Computed values

According to DFT (r2SCAN), hexagonal BaMgSn (P6₃/mmc, #194) has a r2SCAN gap without the coupling of 0.06 eV.

According to DFT (r2SCAN), monoclinic AgBS₂ (P2₁, #4) has a r2SCAN gap without the coupling of 1.90 eV.